The (010) facet of monoclinic Ba4PI5 (C2/m, monoclinic) (9.7 Å film) was studied in HSE06 hybrid DFT, where its CBM depth below vacuum equals 1.93 eV.
Within PBEsol+DMFT, Cr substituting for Sb (3-fold site) in Sb2AsS2 (C2/m) (1 in 12) is found to have a largest lasting magnetic moment of any d shell in the paramagnetic regime of 3.435 Bohr magnetons and a maximum equal-time d-shell moment of 3.624 Bohr magnetons.
The (100) surface of Sc5SeS5 (C2/m) (10.9 Å film) was studied in DFT-LDA, where its theoretical energy band gap equals 0.00 eV.
monoclinic Hf3Sc2YC6 (C2/m, monoclinic) was studied in GGA-PBEsol, where its theoretical energy band gap equals 0.00 eV.
Carbon substituting for silicon (next to 2 Ge and 2 Sn) in orthorhombic Sn3Ge3Si2 (Pmm2, orthorhombic) (1 in 8) was studied in r²SCAN+rVV10, where its energy of substitution equals 2.49 eV.
monoclinic ZrS2Br2 (C2/m, monoclinic) was studied in SevenNet-0+D3(BJ) (machine-learned potential), where its ΔH_f equals -1.37 eV per atom.
Within MACE-MPA-0 (machine-learned potential), triclinic Sn2Rb2KCl8 (P-1, triclinic) is found to have a ΔH_f of -1.54 eV per atom.
Within GGA-PBEsol, a neutral missing oxygen atom (next to 3 Cd and 1 In) in tetragonal InCd6CuO8 (P-42m, tetragonal) (32-atom cell) (remark: doubtful: it relaxed to a cell whose proportions differ from the given one's by over 8%) is found to have a density of states within about 0.4 eV of the Fermi energy of 0.371 states/eV per atom, a total spin magnetic moment of the cell of 0.097 Bohr magnetons and a maximum spin magnetic moment on a single atom of 0.231 Bohr magnetons.